First-principles data

When the (11-20) Pt4Cu3Al3 surface in P3m1 (6.2 Å thick layer) is calculated with PBEsol, the theoretical E_gap is 0.0 eV.

We ran PET-OMAD-S (machine-learned potential) on In5NAs3Sb in Cm and found that its volume per atom is 27 Å3/atom.

We ran AM05 on Cu3VSe3S in R3m and found that its volume per atom is 21 Å3/atom.

We ran r2SCAN+D3(BJ) on a neutral selenium-site vacancy (V_Se) (site 2 of 2) in ZrSSe in Pmn2_1 (24-atom simulation cell) and found that its average outward movement of the atoms coordinating the defect site is 0.063 Å and its maximum host-atom displacement is 0.123 Å.

When Hf4GaGeC2 in P-6m2 is calculated with PBEsol, the D(E) averaged from about 0.4 eV below to about 0.4 eV above EF is 0.313 states/eV per atom.

We ran HSE12 on the (100) surface of CsNa2CuS2 in I4/mmm (4.9 Å film) and found that its theoretical smallest valence-to-conduction band gap at the same k-point is 2.757 eV.

We ran HSE03 on Ca2MgCu3Sn4 in C222 and found that its D(E) averaged from about 0.4 eV below to about 0.4 eV above EF is 0.336 states/eV per atom.

When a chlorine substitutional on selenium (Cl_Se) (site 1 of 5) in ordered CdSe0.625Te0.375 in Pm (1-in-10 replacement) is calculated with HSE06, the theoretical widest DOS gap near the Fermi level EF is 0.991 eV and the theoretical HOMO-LUMO gap is 0.000 eV.

We ran HISS on a neutral Sb vacancy in Zr6IrSb2 in P31m (27-atom cell) and found that its D(E) averaged from about 0.4 eV below to about 0.4 eV above EF is 0.636 states/eV per atom.

When a nickel substitutional on aluminum (Ni_Al) in ordered Ga0.75Al0.25Sb in Pm (1-in-4 replacement) is calculated with r2SCAN (remark: doubtful: the moment doesn't fit the electron count, so bands are partly filled on this k-mesh), the total magnetization of the cell is 1.37 Bohr magnetons and the maximum local spin moment is 0.870 Bohr magnetons.

When GaAl2B2N5 in Imm2 is calculated with r2SCAN (remark: doubtful), the hole effective mass (harmonic mean over directions) is 0.683 m_e.

When Ta3VCu2 in Amm2 is calculated with PET-OMAD-S (machine-learned potential), the formation enthalpy is 0.1 eV per atom.

We ran r2SCAN+rVV10 on FePt2Ni in C2/m and found that its net magnetization is 1.3 Bohr magnetons per atom.

We ran r2SCAN on a copper substitutional on nickel (Cu_Ni) in Ir4Ni in R-3m (1-in-7 replacement) and found that its D(E) averaged from about 0.4 eV below to about 0.4 eV above EF is 1.036 states/eV per atom.

We ran SevenNet-l3i5 (machine-learned potential) on NdIrInAl3Ga in Fmmm (remark: not the ground state) and found that its transverse sound velocity vt of the polycrystalline aggregate is 2.207 km s⁻¹ and its θD from elastic constants is 271.8 K.

We ran HSE06 on a copper substitutional on titanium (Cu_Ti) in macedonite (PbTiO3) (1-in-8 replacement) (remark: doubtful: it includes the strain energy of another functional's geometry) and found that its substitution energy E_sub is 10.7 eV.